With HISS, we obtain for C_i near the a-HfO$_{2}$/a-InGaZn$_{4}$O$_{7}$ interface (1.1 Å into the amorphous InGaZn4O7 from interface 2, bonded to 3 O at charge +4, bonded to 1 In + 2 O at charge 0) (remark: one site in one model; a metastable level in HSE06; the glass itself may hold the carrier; its depth differs with its charge; the same calculation in HSE06 missed its lab check) a (+3/+2) charge transition level above the VBM of amorphous InGaZn$_{4}$O$_{7}$ of 2.61 eV.

With HISS, we obtain for near-interface Zn_Al in an a-Al$_{2}$O$_{3}$/a-InGaZn$_{4}$O$_{7}$ stack (z = 5.2 Å into a-Al$_{2}$O$_{3}$ (z = 0 at interface 1), bonding neighbors: 4 O) (remark: one site in one model; a metastable level in HSE06; involves a charge at which the stack's own anions bond to each other; the same calculation in HSE06 missed its lab check) a (+1/0) charge transition level above the VBM of amorphous InGaZn$_{4}$O$_{7}$ of 1.66 eV.